{"compound": "Al–ligand bond cleavage on Al-terminated γ-TiAl(110) (Al(CH3CH(CH2)CH3)2I* → Al(CH3CH(CH2)CH3)I* + CH3CH(CH2)CH3*)", "method": "optB88-vdW//rev-vdW-DF2", "remark": "the same calculation in rev-vdW-DF2 missed its lab check", "Ea from the adsorbed reactant [eV]": 0.01, "saddle-point energy with respect to the gaseous reactant [eV]": -1.58}
{"compound": "beta-silicon nitride", "space_group": "P63/m, No. 176", "system": "nearest-neighbor O_N–O_i pair, lowest-energy configuration for each charge state", "method": "HSE06 hybrid DFT", "remark": "not checked against measurements", "variation in defect formation energy with Fermi level at the top of the valence band, charge state -1, isotropic volume change of -1.5% [meV]": 41, "variation in defect formation energy with Fermi level at the top of the valence band, charge state -1, isotropic volume change of +1.5% [meV]": -54, "change in defect formation energy at -2% biaxial strain in the (001) plane for charge state -1, with the Fermi level at the VBM [meV]": 118, "strain-induced shift in formation energy for the lowest-energy defect orientation, uniaxial stress along [100], -1% strain, q = -1, EF = E_VBM [meV]": -64, "strain-induced shift in formation energy for the lowest-energy defect orientation, uniaxial stress along [100], +1% strain, q = -1, EF = E_VBM [meV]": -140}
{"compound": "HBr* dissociation to Br* and H* on the N/Ti-terminated TiN(100) surface", "method": "harmonic transition-state theory on rev-vdW-DF2", "remark": "this method missed its lab check on barriers; no saddle was found on the path; a reactant or product has no intact minimum", "log10(k_rev/s⁻¹) at 300 °C, per site at unit coverages": 3.1}
{"compound": "zinc-blende gallium phosphide", "space_group": "F-43m, No. 216", "system": "point defect B_P, 1×10²⁰ cm⁻³ of defects in the -2 charge state, neglecting phonon-carrier scattering", "method": "PBEsol (partly with r²SCAN force constants) + T-matrix and Boltzmann transport", "remark": "the same calculation in r2SCAN missed its lab check on dopants that give free carriers; the defect's scattering is probably a little low", "relative reduction in κph (300 K) [%]": 24, "excess thermal resistivity at 300 K [m K/kW]": 3.3}
{"compound": "m-hafnium oxide", "system": "point defect Co_Hf", "method": "HSE06 hybrid DFT", "remark": "this method missed its lab check", "highest stable charge state [e]": 1, "lowest thermodynamically stable charge state [e]": -2}
{"compound": "Si(100)-(2×1), with one Cl on each dimer atom", "system": "etch step (*Si)SiCl3 + HCl(g) → *SiH + SiCl4(g) (HCl breaking the last Si-Si back bond; once the site has reacted with 2 HCl), 1.18 nm² cell", "method": "transition-state theory on HSE06-D3(BJ)//r²SCAN+rVV10", "remark": "r2SCAN+rVV10 missed its lab check on barriers; a higher saddle may lie on the way; a lower path may exist; includes the strain of a crowded layer; other bonds change too", "log10 of the gas-surface reaction rate per open site in s⁻¹ at 1 Torr and 25 °C, gas phase as the initial state": -23.9, "log10 of the gas-surface reaction rate per open site in s⁻¹ at 1 Torr and 250 °C, gas phase as the initial state": -12.4, "log10 of the gas-surface reaction rate per open site in s⁻¹ at 1 Torr and 600 °C, gas phase as the initial state": -6.2, "base-10 logarithm of the forward rate constant in s⁻¹ at 25 °C, with the adsorbed state as the initial state": -18.1, "base-10 logarithm of the forward rate constant in s⁻¹ at 250 °C, with the adsorbed state as the initial state": -5.7}
{"compound": "dissociative ionization of gaseous YCl by electron impact to form Y⁺ + Cl + 2 e⁻", "method": "ωB97M-V//ωB97X-D3(BJ)", "remark": "not checked against measurements; a ground state's spin is unsure; spin-contaminated", "thermochemical onset at 0 K [eV]": 11.39}
{"compound": "Au(H2O)2+ + C6H4N3- = Au(C6H4N3)(H2O) + H2O (aqueous)", "system": "ligand, in any protonation state: benzotriazole", "method": "r²SCAN-D4/SMD//B3LYP-D4 with no outer waters", "remark": "the same calculation in ωB97M-V/SMD missed its lab check; the method's mean absolute error on like measurements is 8.8 log units", "log10 of the association constant at 25 °C": 20.4}
{"compound": "gaseous COI2", "system": "name: diiodooxocarbon", "method": "ωB97M-V//ωB97X-D3(BJ)", "remark": "not checked against measurements", "EA_vert [eV]": 0.93, "adiabatic EA [eV]": 2.47}
{"compound": "wurtzite gallium nitride", "space_group": "P63mc, No. 186", "system": "point defect Au_Ga, lowest-energy configuration for each charge state", "method": "HSE06 hybrid DFT", "remark": "it may have changed its form; not checked against measurements", "defect level E(+1/0) − Ev, (001) biaxial strain of -2% [eV]": 0.636}
{"compound": "CH2F2 on am-Al2O3 with a surface OH concentration of 7.2×10¹⁴ cm⁻²", "system": "molecular adsorption, coverage 0.90 nm⁻²", "method": "r²SCAN+rVV10", "remark": "one small patch, and a learned potential made the glass; the surface is metastable, as it has a lower form", "substrate deformation energy E_def,sub [eV]": 0.13, "adsorbate distortion energy [eV]": 0.04, "interaction energy between the deformed adsorbate and the deformed surface [eV]": -0.77, "nonlocal dispersion contribution to the adsorption energy [eV]": -0.17, "change in zero-point energy upon adsorption [eV]": 0.04, "highest harmonic wavenumber of the adsorbate [cm-1]": 3172}
{"compound": "oxygen interstitial defect in a-In-Zn-O, In/Zn = 1/3", "system": "at a site where it rests at charge 0 as a peroxide ion, with O bonded to Zn at 1.99 Å, In at 2.20 Å, In at 2.52 Å, and O bonded to Zn at 1.95 Å, In at 2.14 Å, Fermi level at the conduction band minimum, against ½O2", "method": "HISS", "remark": "a learned potential made the glass; not checked against measurements, and a related check on crystals missed; one site in one model", "charged-state formation energy (q = 0) [eV]": 0.70, "charged-state formation energy (q = -2) [eV]": -0.89}
{"compound": "wurtzite AlN with 16.7% Sc on the cation sublattice", "system": "(0001) film, in-plane biaxial strain -2%, a single quasi-random Al40Sc8N48 configuration", "method": "r2SCAN meta-GGA", "remark": "the same calculation in r2SCAN+rVV10 missed its lab check", "kt2 (electromechanical coupling) [%]": 6.0}
{"compound": "ZrMoGe", "space_group": "Pnma, No. 62", "system": "r2SCAN-relaxed structure, b < a < c", "method": "r²SCAN + Boltzmann transport with a constant mean free path", "remark": "this method missed its lab check; the bands' parts of the mean Hall coefficient nearly cancel, so unequal scattering could change even its sign", "295 K Hall concentration (unsigned, from the mean Hall coefficient) [×10²² cm⁻³]": 6.23, "Hall mobility per nm of mean free path at 295 K [cm²/(V s)]": 0.446}
{"compound": "Si–Cl bond cleavage in Si(OH)3-Cl by F⁻ in aqueous solution", "system": "3 added explicit waters, c(etchant) = 1 mol/L, along the associative path", "method": "DLPNO-CCSD(T)/CBS//B3LYP-D4 plus ωB97M-V/SMD solvation", "remark": "this method missed its lab check", "G_rel of the reactant complex (RC) at 25 °C, with the infinitely separated reactants set to zero [kJ/mol]": 8.9, "Gibbs free energy change at 25 °C from the separated reactants to transition state 1 (Si-F bond-forming step) [kJ/mol]": 29.4, "G_rel of the intermediate (adduct, 25 °C, separated reactants as reference) [kJ/mol]": -11.4, "free energy of the second transition state (Si–Cl bond breaking) relative to the isolated reactants at 25 °C [kJ/mol]": -8.7, "Gibbs free energy change from the separated reactants to the product complex at 25 °C [kJ/mol]": -75.9}
{"compound": "one extra H2O molecule (intact or dissociated into two OH groups) in amorphous In-Ga-Zn-O (In:Ga:Zn = 1:1:2)", "method": "HSE06 hybrid DFT", "remark": "a learned potential made the glass; not checked against measurements, and a related check on crystals missed", "standard deviation over sites beside voids of the energy as two hydroxyls less that as the whole molecule [eV]": 0.32}
{"compound": "Rh", "space_group": "Fm-3m", "system": "under a constant hydrostatic pressure of 4 GPa, in tension along [100], other stresses relaxed, stress and strain counted from the hydrostatic state", "method": "RPBE", "remark": "not checked against measurements; in r2SCAN an instability sets in before the peak", "theoretical tensile strength, taken at the first true-stress peak [GPa]": 35.4, "critical engineering strain εc at peak tensile stress [%]": 32.5}
{"compound": "Rb–Y pair (neutral atoms, isolated)", "system": "lowest-energy state found, zero impact parameter, as a function of c.m. collision energy", "method": "scalar-relativistic LDA", "remark": "not checked against measurements", "distance of closest approach r0 at E = 1 eV [Å]": 2.394, "distance of closest approach r0 at E = 3 eV [Å]": 2.137, "distance of closest approach r0 at E = 10 eV [Å]": 1.820, "distance of closest approach r0 at E = 30 eV [Å]": 1.513, "distance of closest approach r0 at E = 100 eV [Å]": 1.183, "distance of closest approach r0 at E = 300 eV [Å]": 0.898}
{"compound": "aqueous reaction Si(NH2)2F-NHSiH3 + HF + H3PO4 (Si–N cleavage, silicon nitride cluster model)", "system": "3 extra explicit H2O, [preassociated etchant] = 1 M, associative mechanism", "method": "ωB97M-V/C-PCM//B3LYP-D4", "remark": "this method missed its lab check; the change with temperature is unreliable; probably overstates the barrier, as another protonated group would leave first; ωB97M-V's Si-N barriers are far below those from measured etch rates", "base-10 logarithm of the per-bond Eyring rate in s⁻¹ at 80 °C and a pre-associated etchant concentration of 1 mol L⁻¹": 7.3, "base-10 logarithm of the per-bond Eyring rate in s⁻¹ at 160 °C and a pre-associated etchant concentration of 1 mol L⁻¹": 6.3}
{"compound": "a-In–Ga–Zn–O with cation ratio In:Ga:Zn = 1:2:1", "system": "O atom (bonded to 2 In and 2 Ga; 2.93 Å from the defect) at interstitial H (charge -1; as H on metal; nearest metals In at 1.8 Å, Ga at 2.2 Å, Ga at 2.7 Å, Zn at 3.1 Å and In at 3.1 Å)", "method": "r2SCAN meta-GGA", "remark": "not checked against measurements; a learned potential made the glass; usually not the lowest form at this charge; without the cell's charged background, about 0.2 eV higher per unit of positive charge; with the core hole its sign may differ", "O 1s binding energy shift without final-state effects, relative to the O average in the defect-free film [eV]": 0.62, "change in the atom's initial-state O 1s binding energy on introducing the defect [eV]": -0.06}
{"compound": "N occupying the oxygen site in underdense a-InGaZnO4 (ρ = 4.75 g cm⁻³)", "system": "O position with an original first shell of Ga at 1.83 Å, Zn at 2.00 Å and In at 2.06 Å, EC − EF = 0, w.r.t. ½N2 and ½O2", "method": "HSE06 hybrid DFT", "remark": "a learned potential made the glass; not checked against measurements, and a related check on crystals missed; a single hole may be bound too weakly; one site in one model", "charged-state formation energy (q = 0) [eV]": 4.40}
{"compound": "gas-phase DEA pathway from SiO(OH)2 to the fragment anion OH⁻ and its neutral counterpart SiO(OH)", "method": "CCSD(T)//ωB97X-D3(BJ)", "remark": "not checked against measurements", "thermochemical onset at 0 K [eV]": 3.66}
{"compound": "an As vacancy near the interface of Al2O3 on cation-terminated In0.5Ga0.5As(001)", "system": "4.8 Å into the In0.5Ga0.5As from interface 2, the lower cation-terminated (001) face of In0.5Ga0.5As against Al2O3, at a site bonded to 2 Ga + 2 In", "method": "HSE06 hybrid DFT", "remark": "one site in one model; one charge is only metastable; the defect moves or rebonds away from this site; includes a wider rearrangement of the stack; not converged with the cell's size; this method missed its lab check; includes rebonding", "optical (vertical) defect level for charge -2 → -3, referenced to the valence band edge of In0.5Ga0.5As [eV]": 1.28, "E_rel (q: -2 → -3, after the vertical transition) [eV]": 0.26, "optical (vertical) defect level for charge -3 → -2, referenced to the valence band edge of In0.5Ga0.5As [eV]": 0.74, "E_rel (q: -3 → -2, after the vertical transition) [eV]": 0.28, "ΔQ between the relaxed geometries of charge states -2 and -3 [amu^½ Å]": 7.1}
{"compound": "bilayer of α-In2Se3-type In2S3 (fourfold side down) on α-In2Se3-type In2S3 (fourfold side up) sliding from AcBbA BcCaB to AcBbA CaAbC stacking", "system": "anion positions in capital letters, lowest atomic plane first", "method": "optB86b-vdW", "remark": "not checked against measurements; a layer's own planes slip at some shifts, so it may keep its form only by symmetry", "fixed lattice constant (a = a_monolayer) [Å]": 3.882, "change in the electrostatic potential jump, upper minus lower vacuum [mV]": -21.8, "switchable P_2D (half the absolute change in vertical dipole per area) [pC/m]": 0.097}
{"compound": "β-ZrF4(100) with one added ZrF4 unit", "system": "reaction Zr* + 4 F* + TMEDA(g) → ZrF4(TMEDA)(g) (TMEDA = tetramethylethylenediamine) at the added Zr atom (originally bonded to 6 F), 1.54 nm² cell", "method": "RPBE//r²SCAN+rVV10", "remark": "not checked against measurements", "ΔE_overall per atom removed [eV]": -1.11}
{"compound": "HF2⁻ attack on a Si(CH3)(OH)2-NHSiH3 cluster representing SiCN with Si–N bond rupture in aqueous medium", "system": "3 added explicit waters, c(etchant) = 1 mol/L, along the associative path", "method": "PBE0-D3(BJ)/SMD//B3LYP-D4", "remark": "this method missed its lab check; in ωB97M-V/SMD it lies below a neighboring minimum, so is no barrier from that side", "free energy of the second transition state (Si–N bond breaking) relative to the isolated reactants at 25 °C [kJ/mol]": 18.7}
{"compound": "the Si-rich antiphase boundary on (0 0 1) with displacement vector 1/3[0 0 -1] in C11b MoSi2", "method": "RPBE", "remark": "not checked against measurements", "γ_APB, Δμ_Si = 0 relative to elemental Si [J m⁻²]": 2.220}
{"compound": "zincite (zinc oxide)", "system": "point defect As_Zn, defect charge of +3", "method": "PBEsol (partly with r²SCAN force constants) + T-matrix", "remark": "not checked against measurements; the defect's scattering is probably a little low; a weak resonance can come from the cell's size", "resonant frequency of phonon–defect scattering [THz]": 5.2}
{"compound": "ionizing collision of an electron with a free GaFBr molecule producing GaF + Br⁺ + 2e", "method": "PBE0-D3(BJ)//ωB97X-D3(BJ)", "remark": "not checked against measurements", "thermochemical onset at 0 K [eV]": 13.20}
{"compound": "perovskite SrTiO3 with 1 substitutional In_Ti and 1 interstitial H in 8 formula units", "system": "minimum-energy configuration among those sampled, fully optimized, P1 symmetry, a ≤ b ≤ c in pseudocubic notation", "method": "PBEsol on r²SCAN+rVV10 geometries", "remark": "not checked against measurements", "mean H Born charge Z* parallel to a [e]": 1.33, "average Born effective charge of H along the b axis [e]": 0.30, "mean Z*cc(H) [e]": 0.29}
{"compound": "Sb(NMe2)3 adsorbed on α-cristobalite SiO2(101) with 4.9 single silanols per nm²", "system": "molecular adsorption, coverage 0.61 nm⁻²", "method": "rev-vdW-DF2//r²SCAN+rVV10", "remark": "the same calculation in r2SCAN+rVV10 missed its lab check; at best metastable, as a reacted form is lower in r2SCAN+rVV10", "adsorption energy (negative if bound) [eV]": -1.03}
{"compound": "rhenium (Re)", "space_group": "P63/mmc, No. 194", "system": "Al diffusion via vacancies, on the Re sublattice, in a pair with one Re vacancy", "method": "PBEsol on r²SCAN geometries", "remark": "not checked against measurements", "migration barrier in all three dimensions [eV]": 1.77, "maximum saddle-point energy of the dopant-moving jumps, with the lowest dopant–vacancy pair as zero [eV]": 1.14, "vacancy–solute binding energy, positive for attraction [eV]": 0.21}